DFT results

Compound, Space group, Theory, Remark, Energy relative to the bcc structure [meV/atom]
hcp molybdenum, -, LDA, doubtful: it includes the strain energy of another functional's geometry, 450.1
xenon, Fm-3m, PET-OMat-S+D3(BJ) (machine-learned potential), -, -7.06
hcp Pd, P63/mmc, EAM (force field), -, -22.80
hcp lithium, -, RPA@r2SCAN, doubtful: it includes the strain energy of another functional's geometry, -8.39